Simulation summary

r²SCAN ΔSCF on r²SCAN+rVV10 geometries predicts that a C atom (bonded to O and 2 C, and to Pt of the surface; C-O 1.34 Å, C-C 1.43 to 1.53 Å, C-surface Pt 2.24 Å) of intact adsorbed hexafluoroacetylacetone (enol) on Pt(111) (clean surface) (coverage 0.94 per nm²) (remark: its lab check passed, but had no case like this) has a C 1s core-level binding energy relative to EF (calibrated against one experimental peak) of 285.95 eV.

r²SCAN-D4/SMD//B3LYP-D4 predicts that H2O2/NH3-mediated oxidation of the Ge-Ge bond of GeH(OH)2-GeH3 (cluster model for Ge) in water (3 further explicit waters, etchant at 1 mol/L, its parts already together, multistep oxidation) (remark: this method missed its lab check; ωB97M-V's barriers for Ge and SiGe are far above those from measured etch rates) has an effective activation Gibbs energy at 25 °C (maximum rise above the lowest preceding minimum, reactants included) of 55.4 kJ mol⁻¹ and a log10 of the Eyring rate constant per bond (s⁻¹) at 25 °C and 1 M preassociated etchant of 3.1.

transition-state theory on r²SCAN+rVV10 gives a single Mg adatom on the Mo(211) surface (remark: this method missed its lab check on barriers; the program warned about an electronic state; the slab's magnetism may be an artefact) a single-path hopping rate in the most favourable direction at 25 °C of 4.5e+08 s⁻¹, a single-path hopping rate in the most favourable direction at 100 °C of 2.7e+09 s⁻¹, a single-path hopping rate in the most favourable direction at 250 °C of 2e+10 s⁻¹ and a single-path hopping rate in the most favourable direction at 400 °C of 6.2e+10 s⁻¹.

ωB97M-V/SMD//B3LYP-D4 predicts that the aqueous cleavage of the Si-N bond of Si(OPO(OH)2)(OH)2-NHSiH3 (a cluster model of nitride in phosphoric acid) by HO2⁻ (keeping its O-O bond) (3 further explicit waters, etchant at 1 mol/L, an alternative to the lowest path found, associative path) (remark: this method missed its lab check; ωB97M-V's Si-N barriers are far below those from measured etch rates) has an effective activation Gibbs energy at 25 °C (maximum rise above the lowest preceding minimum, reactants included) of 66.7 kJ mol⁻¹.

LAK with a full core hole on r²SCAN geometries gives the mean spectrum of 8 random O atoms in amorphous multicomponent oxide with In, Ga and Zn cations in a mole ratio of 1:4:1 (defect-free, quenched sample 6, 1 eV broadening, energy scale calibrated to ZnO's measured peak) (remark: not checked against measurements; a learned potential made the glass) an O K-edge peak absorption cross section (single peak) of 0.96 Mb.

r²SCAN gives an O atom (bonded to 2 Ga and 2 Zn at 1.82 to 2.24 Å) in amorphous gallium-zinc oxide (5:1 Ga:Zn) (defect-free, quenched sample 4) (remark: such values missed their lab check; a learned potential made the glass) a C_Q(¹⁷O) of 2.72 MHz and an asymmetry ηQ of the quadrupole coupling tensor of 0.34.

PBEsol ΔSCF on HSE06 geometries predicts that an In atom (bonded to 4 O at 2.01 to 2.18 Å; 2.4 Å from the defect's centre; 1.5 Å into the amorphous InGaZnO4 from the interface) at an O vacancy (charge 0; 2.4 Å into the amorphous InGaZnO4 from the interface) in a stack of HfO2 on InGaZnO4 (both amorphous) (remark: atoms' shifts narrowly missed their lab check; one small model of the interface; includes a wider rearrangement of the stack; atoms move off their sites) has an In 3d BE shift vs. the same atom without the defect of 0.07 eV, an In 3d initial-state shift referenced to the same atom without the defect of 0.19 eV and a final-state relaxation contribution to the In 3d BE shift vs. the same atom with no defect of -0.12 eV.

HSE gives oxygen vacancy near the GeO2/Ge(001) interface (5.1 Å into the amorphous GeO2 from interface 2, total charge 0, reaction: Ge-Ge + a free H atom → Ge• + H-Ge, or a bridge of H) (remark: one path at one site in one model; not checked against measurements) an energy of the transition state relative to the neutral site alone and a free H atom of 0.04 eV and a final-state total energy relative to the neutral site and atomic H in vacuum of -2.23 eV.

r²SCAN predicts that an O atom (bonded to 1 In and 2 Zn; 3.39 Å from the defect) at an O vacancy (charge 0; the missing O was bonded to 1 In and 2 Zn; nearest metals Zn at 1.6 Å, Zn at 1.6 Å, In at 2.1 Å, Zn at 2.8 Å and In at 3.0 Å) in amorphous multicomponent oxide with In, Ga and Zn cations in a mole ratio of 1:1:2 (remark: not checked against measurements; a learned potential made the glass; with the core hole its sign may differ) has an initial-state O 1s core-level binding energy shift relative to the O average in the defect-free film of -0.47 eV and an O 1s binding energy shift in the initial-state approximation, relative to the same atom without the defect of 0.02 eV.

r²SCAN gives CdSe in P63mc (wurtzite structure, in tension along [2-1-10], other stresses relaxed) a ΔV/V0 at 23.1% tensile strain of -5.2 %.

PBEsol ΔSCF on r²SCAN+rVV10 geometries predicts that an N atom (bonded to H and 2 Si, and to Ge of the surface) of intact adsorbed SiMe3(NHSiMe3) on adsorbate-free Ge(100) with buckled Ge-Ge dimers in a p(2×2) arrangement (coverage 0.78 per nm²) (remark: not checked against measurements) has a core-level N 1s binding-energy shift relative to N bonded to H and 2 Si in gaseous SiMe3(NHSiMe3) of 0.56 eV.

HSE gives an indium-on-tin substitution (In_Sn) in tetragonal rutile tin dioxide (charge +1, spin 1, about C2v symmetry, nucleus: In with 6 O at 2.06 to 2.31 Å, part of the defect, 2.3 Å from the atom with the most spin) (remark: the isotropic part lacks core polarization) a Fermi contact hyperfine parameter a of ¹¹⁵In of -44.6 MHz and a ¹¹⁵In dipolar hyperfine coupling T (A∥ = A_iso + 2T) of -1.10 MHz.

r²SCAN molecular dynamics predicts that the recoil ejection of Br from the surface of (0001)-oriented ruthenium with 1.3 × 10¹⁴ bromine atoms/cm² added to its bare surface (kick along the outward normal to the Br atom, which has 3 Br-Ru bonds to the surface and is outermost, 0.76 nm² cell at 0 K, one trajectory after a recoil of 3.94 eV) has a ΔE_pot(t = 17.17 fs) of 0.61 eV, a ΔE_pot(t = 37.62 fs) of 1.58 eV, a ΔE_pot(t = 62.57 fs) of 2.40 eV, a ΔE_pot(t = 88.28 fs) of 2.92 eV and a ΔE_pot(t = 124.07 fs) of 3.23 eV.

harmonic transition-state theory on optB88-vdW//rev-vdW-DF2 gives the splitting of surface-bound CH3CH(CH3)OH into surface-bound CH3CH(CH3)O and one hydrogen adatom on iridium (111) precovered with methylcyclopentadienyl at an areal density of 1.9 nm⁻² (1.61 nm² cell) (remark: the same calculation in rev-vdW-DF2 missed its lab check on clean surfaces' barriers; any barrier to entering the layer is left out; may be too fast, as any rise to the separated fragments isn't counted) a base-10 logarithm of the reaction probability per incident gas molecule at 300 °C, if not blocked by the layer of -2.2.

r²SCAN gives a Si dangling bond with three N back-bonds plus an added H atom near the interface between Si3N4 and GaN(1-100) (5.0 Å into the amorphous Si3N4 from interface 2) (remark: one site in one model; a lower structure may be missing; a form with H as a separate proton is probably lower; not checked against measurements) a binding energy with respect to atomic H (positive = exothermic binding), q = 0 → 0 of 3.77 eV, a binding energy relative to an isolated H atom (positive if bound) with the Fermi level at the valence band maximum of GaN of 0.89 eV and a binding energy with respect to free atomic hydrogen for a mid-gap Fermi level in GaN (positive means favourable) of 2.07 eV.

RPBE//rev-vdW-DF2 gives the reaction HfCp(NH)Cl2* + H* → HfCp(NH)Cl* + HCl* on Hf/N-terminated HfN(100) (remark: the surface itself rearranges; freeing the products takes more than this barrier; only an estimate, as no saddle converged; a reactant or product has no intact minimum) an ETS − EIS, with the reactants adsorbed separately as the initial state of 1.41 eV.

optB86b-vdW on r²SCAN geometries predicts that solute Na atoms in purple plague in Fm-3m, No. 225 (rich limits set by the pure elements or spontaneous vacancies, ignoring other compounds) (remark: the same calculation in r2SCAN missed its lab check) has an equilibrium activation energy Q for diffusion via Al vacancies in the Au-rich limit, measured from its lowest-energy site of 1.78 eV and an Al-rich equilibrium activation enthalpy of diffusion via V_Al, with its most stable site as the zero of energy of 2.44 eV.

HISS gives the vacancy–titanium complex (v_Si–Ti_Si) in 4H-silicon carbide (on the hexagonal site of Si and the quasi-cubic site of Si, net spin 2 μB at charge -2 and 1 μB at charge -3) (remark: this method missed its lab check) a (−2/−3) defect level above the top of the valence band of 3.00 eV and a (−2/−3) defect level below the bottom of the conduction band of 0.69 eV.

binary-encounter-Bethe (BEB) theory on Hartree-Fock orbitals with an ωB97M-V threshold gives gaseous SiHMe(OEt)2 (name: diethoxy(methyl)silane (DEMS)) (remark: this method missed its lab check) a maximum total electron ionization cross section σ_max of 19.2 Å².

PBE0-D3(BJ)/SMD//B3LYP-D4 predicts that the aqueous cleavage of the Sn-O bond of Sn(CH3)(OH)2-OSn(OH)2CH3 (a cluster model of a tin-oxo resist) by H2PO4⁻ (3 further explicit waters, etchant at 1 mol/L, a path on which the metal first binds the new group) (remark: this method missed its lab check; no saddle was found, so a constrained structure stands in for it; includes the metal's uptake of water; the metal may hold too few waters; forms with a further bridge, which can be much lower, were left out) has a Gibbs energy of the third transition state relative to the separated reactants (Sn-O forms and Sn-O breaks, 25 °C) of -14.4 kJ/mol.

PBEsol (partly with r²SCAN force constants) + T-matrix and Boltzmann transport gives a bromine-on-oxygen substitution (Br_O) in wurtzite zinc oxide (charge +1, no free-carrier scattering, averaged over directions) (remark: the same calculation in r2SCAN missed its lab check on dopants that give free carriers; the defect's scattering is probably a little low) a threshold defect concentration (10% decrease in lattice thermal conductivity κ_lat, 300 K) of 1.1e+19 cm^-3 and a threshold defect concentration (50% decrease in lattice thermal conductivity κ_lat, 300 K) of 2.2e+20 cm^-3.

r²SCAN+rVV10//rev-vdW-DF2 gives atomic P adsorbed on Mo/Si-terminated tetragonal MoSi2(110) (remark: the same calculation in rev-vdW-DF2 missed its lab check) a ΔE_form (ref. PH3(g) and H2(g)) of -1.82 eV.

HSE gives Ga on Al's site next to Hf on Al's site in wurtzite AlN in P63mc (in its lowest form at each charge) (remark: not checked against measurements) a change in defect formation energy at -1.5% volumetric strain under hydrostatic deformation, charge state +1, Fermi level at the VBM of 200 meV, a change in defect formation energy at +1.5% volumetric strain under hydrostatic deformation, charge state +1, Fermi level at the VBM of -193 meV, a ΔE_form (-2% biaxial strain, (001) plane, q = +1, EF at VBM) of 301 meV, a ΔE_form (+2% biaxial strain, (001) plane, q = +1, EF at VBM) of -298 meV, a formation enthalpy change of the defect in charge state +1 with uniaxial loading along [100] to -1% strain, preferred orientation, Fermi energy at the valence-band edge of 47 meV and a formation enthalpy change of the defect in charge state +1 with uniaxial loading along [100] to +1% strain, preferred orientation, Fermi energy at the valence-band edge of -53 meV.

GGA-PBEsol predicts that Ag3Sn in Pmmn, No. 59 (D0a structure, axes b < c < a, in shear on (001) along [010], other stresses relaxed) (remark: not checked against measurements) has a γ_eng at τ_peak of 12 %.